1. α-cristobalite SiO2(101) with 4.9 single silanols per nm², surface O atom (bonded to Si, and to V of the adsorbate; 0.4 Å below the adsorbate-free surface's top heavy atom) beside the adsorbed product of the step O-H* + VO(OiPr)3 → O-VO(OiPr)2* + iPrOH, coverage 0.61 per nm²: r2SCAN ΔSCF on r2SCAN+rVV10 geometries (remark: its lab check passed, but had no case like this; the product may have lower forms) O 1s core-level binding energy (CLBE, from the surface's pre-adsorption vacuum level, aligned to one measured peak) 537.17 eV, XPS chemical shift of O 1s from the substrate component -0.80 eV, initial-state contribution to the substrate-referenced oxygen 1s binding-energy shift 0.11 eV, ΔBE_final(O 1s) vs. substrate peak -0.91 eV
2. bare monoclinic HfO2(-111), surface O atom (bonded to 3 Hf, and to Hf of the adsorbate; 0.4 Å below the adsorbate-free surface's top heavy atom; one of 2 alike) beside the adsorbed product of the step HfCp(NMe2)3 → Hf(C5H5)(NMe2)2* + NMe2*, coverage 0.76 per nm²: HSE06 ΔSCF on r2SCAN+rVV10 geometries (remark: its lab check passed, but had no case like this; the product may have lower forms) O 1s core-level binding energy (CLBE, from the surface's pre-adsorption vacuum level, aligned to one measured peak) 535.47 eV, XPS chemical shift of O 1s from the substrate component -0.01 eV
3. pristine (0001) facet of α-phase Al2O3, surface O atom (bonded to H and 3 Al; 0.1 Å below the adsorbate-free surface's top heavy atom) beside reacted HCl (split into Cl (on Al) and H (on O)), adsorbate coverage of 0.73 per nm²: r2SCAN ΔSCF on r2SCAN+rVV10 geometries (remark: its lab check passed, but had no case like this; other products may be lower) O 1s core-level binding energy (CLBE, from the surface's pre-adsorption vacuum level, aligned to one measured peak) 537.96 eV, XPS chemical shift of O 1s from the substrate component 2.63 eV, initial-state contribution to the substrate-referenced oxygen 1s binding-energy shift 1.84 eV, ΔBE_final(O 1s) vs. substrate peak 0.79 eV